We ran rev-vdW-DF2 on the band of the bend of OH bonded to two Al (mixed with the bend of CH bonded to two C and Hf; the 2nd highest in wavenumber of 4 such; 2 modes per cell) at the reacting site after the step O-H* + Hf(MeCp)2Me(OMe) → O-Hf(MeCp)2(OMe)* + CH4 on hydroxylated α-Al₂O₃(0001) with a bridging OH density of 15.3 nm⁻² (cell covering 1.4 square nanometres) (remark: such values missed their lab check in r2SCAN+rVV10; the product may have lower forms) and found that its harmonic wavenumber (intensity-weighted mean) is 874 cm-1.
We ran rev-vdW-DF2 on the band of the Si-O stretch of O bonded to Hf and Si (mixed with the Hf-O stretch of O bonded to Hf and Si; one mode per cell) at the reacting site before the step O-HfCl3* + NH3 → O-HfCl2(NH2)* + HCl (earlier: HfCl4 binds at O-H and loses Cl as HCl) on α-cristobalite SiO2(101) with 4.9 single silanols per nm² (1.6 nm² cell) (remark: such values missed their lab check in r2SCAN+rVV10) and found that its harmonic wavenumber is 997 cm-1.